Au_Pd in Cu3Au-type Cu₃Pd (1 in 8) was studied in DFT-HSE06, where its density of states within about 0.4 eV of the Fermi energy equals 0.213 states/eV per atom.

Within DFT (LDA), Zn3Al [I4/mmm] is found to have a density of states within about 0.4 eV of the Fermi energy of 0.320 states/eV per atom.

Ru_Ir in Al₂IrHf [Cmcm, no. 63] (1 in 8) was studied in DFT-PBEsol, where its density of states within about 0.4 eV of the Fermi energy equals 0.514 states/eV per atom.

Within DFT-PBEsol, Ta2Ru3IrAl2 [P4mm] is found to have a density of states within about 0.4 eV of the Fermi energy of 0.534 states/eV per atom.

Within TASK, a neutral Ne interstitial in Hf4NbC4 [I4/m] (36-atom cell) is found to have a density of states within about 0.4 eV of the Fermi energy of 0.285 states/eV per atom.

Neutral V_Pd (next to 4 Nb and 8 Pd) in CuPd₆Nb [P4/mmm, no. 123] (32-atom cell) was studied in HSE03, where its density of states within about 0.4 eV of the Fermi energy equals 0.514 states/eV per atom.

Hf_Nb in MoNb [Pm3̄m, no. 221] (6.25% Hf) was studied in WC, where its density of states within about 0.4 eV of the Fermi energy equals 0.750 states/eV per atom.

GaCuPt₂ [P4/mmm, no. 123] was studied in DFT-HSE06, where its density of states within about 0.4 eV of the Fermi energy equals 0.184 states/eV per atom.

Within BEEF-vdW, Ce_Zr in rocksalt ZrN [Fm3̄m, no. 225] (1 in 16) is found to have a density of states within about 0.4 eV of the Fermi energy of 0.393 states/eV per atom.

SnAgSc [P6₃mc, no. 186] was studied in DFT-PBEsol, where its density of states within about 0.4 eV of the Fermi energy equals 0.312 states/eV per atom.

Nb₃TaZr₂N₆ [Pm, no. 6] was studied in DFT-r2SCAN, where its density of states within about 0.4 eV of the Fermi energy equals 0.321 states/eV per atom.

Pt substituting for Ge in Mn3Ge [Pm-3m] (1 in 8) was studied in HISS, where its density of states within about 0.4 eV of the Fermi energy equals 0.427 states/eV per atom, its spin polarization near EF equals -30.65 %, its total magnetic moment per cell equals 84.09 μB and its largest atomic spin magnetic moment equals 3.666 μB.

Within r2SCAN+SOC, neutral Zn_Pt (site 3 of 3) in Zn₂PdPt₅ [Pbam, no. 55] (32-atom cell) is found to have a density of states within about 0.4 eV of the Fermi energy of 0.720 states/eV per atom.

Within DFT-HSE06, Cr_V (next to 1 Rh and 13 V) in RhV₇ [I4/mmm, no. 139] (1 in 28) is found to have a density of states within about 0.4 eV of the Fermi energy of 0.692 states/eV per atom.

Within DFT-HSE06, In_Al in Al₂Ir₃Ta [P4/mmm, no. 123] (1 in 8) is found to have a density of states within about 0.4 eV of the Fermi energy of 0.262 states/eV per atom.

F_O in fluorite PuO₂ (1 in 16) was studied in DFT-PBEsol (remark: doubtful), where its density of states within about 0.4 eV of the Fermi energy equals 1.187 states/eV per atom and its spin polarization near EF equals 100 %.

Neutral Znᵢ in Zn₄SrGe₃ [P4/mmm, no. 123] (32-atom cell) was studied in mBEEF, where its density of states within about 0.4 eV of the Fermi energy equals 0.231 states/eV per atom.

Neutral V_S (site 1 of 7) in W₂Nb₂S₇Te [P1, no. 1] (24-atom cell) was studied in r2SCAN+SOC, where its density of states within about 0.4 eV of the Fermi energy equals 0.336 states/eV per atom.

Cd_In in InZnAuBa [R3m, no. 160] (1 in 8) was studied in DFT-HSE06, where its density of states within about 0.4 eV of the Fermi energy equals 0.544 states/eV per atom.

Within revTPSS, neutral Sb_In (3-fold site) in AlInNSb [P3m1, no. 156] (32-atom cell) is found to have a density of states within about 0.4 eV of the Fermi energy of 0.194 states/eV per atom.

Neutral Mn_Sr (site 3 of 3) in FeMn₂Sr₃O₉ [P3m1, no. 156] (45-atom cell) was studied in DFT-r2SCAN, where its density of states within about 0.4 eV of the Fermi energy equals 0.149 states/eV per atom, its spin polarization near EF equals 65.54 %, its total magnetic moment per cell equals 17 μB and its largest atomic spin magnetic moment equals 3.640 μB.

Within HSEsol, a neutral Pt interstitial in Sr3Pt4Zn4 [I-42m] (33-atom cell) is found to have a density of states within about 0.4 eV of the Fermi energy of 0.282 states/eV per atom.

Within r2SCAN+rVV10, Re₂W₂SSe₇ [P1, no. 1] is found to have a density of states within about 0.4 eV of the Fermi energy of 0.369 states/eV per atom.

Al_Sn in SnAg₂Mg [P4/mmm, no. 123] (1 in 8) was studied in DFT-PBEsol, where its density of states within about 0.4 eV of the Fermi energy equals 0.295 states/eV per atom.